Calculations on ordered Hf0.75Zr0.25InN2 in I4mm, #107 with PET-MAD-S 1.6 (machine-learned potential) yield an energy of mixing from HfInN2 and ZrInN2 in the P4/nmm structure of -2.048 meV/atom.

Calculations on ordered Hf0.5Zr0.5InN2 in Imma, #74 with r2SCAN+SOC (remark: doubtful: it includes the strain energy of another functional's geometry) yield an energy of mixing from HfInN2 and ZrInN2 in the P4/nmm structure of -1.134 meV/atom.

With hybrid DFT (HSE06), we obtain for HfZr3In4N8 in I4mm (remark: doubtful: it includes the strain energy of another functional's geometry) an energy of mixing from HfInN2 and ZrInN2 in the P4/nmm structure of -1.372 meV/atom.